Compound, Symmetry, Functional, Mean atomic volume [A^3/atom]
PrAu3Tl2, #194, PBEsol, 22.4
NaCa3Gd4Ti3Ta4NbO28, P1, r2SCAN, 12.5